[PBEsol] AlSb, Co_{Al}, q = -1, 3 unpaired spins (remark: its small supercell probably lowers the symmetry): distance from Co to Sb (the 4 nearest Sb) = 2.51 Å, stretching force constant between Co and Sb (the 4 nearest Sb) = 5.3 eV/Å²